First-principles data

Compound, Symmetry, Functional, Remark, Result
NaGaSb4, F222, "an independent-particle absorption spectrum (r2SCAN+rVV10, shifted to G0W0's gap)", -, computed energy of the absorption threshold above the fundamental gap 0.30 eV; birefringence at 589 nm 2.467; n at 589 nm 4.95
MgGa2Al4SiN8, Pm, r2SCAN+rVV10, -, net magnetic moment μ 0.0 μB per atom
Cu2Nb4O11, "P21, no. 4", r2SCAN+U, -, mean atomic volume 12 Å³/atom
Gd6WO12, "R-3, no. 148", DFT (r2SCAN), without LO-TO splitting, ω_max(Γ) 784 cm^-1
LiBaN, Pca21, r2SCAN+rVV10, -, crystal density 4.82 g/cm³; cohesive energy of the solid 3.44 eV atom⁻¹
Li2BeGeS4, C2221, Boltzmann equation in r2SCAN, -, "r2SCAN BTE coherent share of κ_lat at 300 K 4.03 %; r2SCAN Boltzmann-transport lattice thermal conductivity anisotropy (highest/lowest direction) at 300 K 1.39; lattice contribution to the thermal conductivity along the least conducting axis at 300 K, calculated by solving the BTE with the r²SCAN functional 4.19 W m-1 K-1; mean phonon Γ/ω at 300 K (r2SCAN BTE) 1.94 %; average lattice thermal conductivity at 300 K (r2SCAN) 5 W m-1 K-1"
zincospiroffite (Zn2Te3O8), -, DFT (r2SCAN), -, compression modulus 47 GPa
ZnIn3S4, "R-3m, no. 166", DFT (r2SCAN), -, G 16 GPa; Young modulus 40 GPa
YWN3, "Pnma, no. 62", DFT (r2SCAN), -, G 63 GPa; Young modulus 165 GPa
Bi4Sc2In6Ga4O21, "Cm, no. 8", DFT (r2SCAN), -, "minimum ħω_p over polarizations 0.05 eV; total solar absorptance of a smooth, flat surface 55 %; T_vis (daylight, 10 nm thick film) 80 %; power reflection coefficient at 633 nm 9 %; polarised reflectance contrast ΔR at 633 nm 13 points; average interband ε2 from 800 to 2500 nm 0.9"
KAg3Sn4Ge3Si3As12, P1, hybrid DFT (HSE06), -, computed minimum direct band gap 0.62 eV
SrLa4O6, C2/m, DFT (r2SCAN), -, net magnetic moment μ 0.0 μB per atom